Calculated properties

Within r²SCAN, Tb2Pt3Al5 (Cmc21) is found to have a shear modulus μ of 49 GPa and an E of 130 GPa.
SrSn3Te4 (Pm) (start: r²SCAN, carriers: holes) was studied in G0W0 from r²SCAN, with spin-orbit coupling where it matters, at 300 K, where its valence-band density of states mass from G₀W₀ equals 0.38 m_e.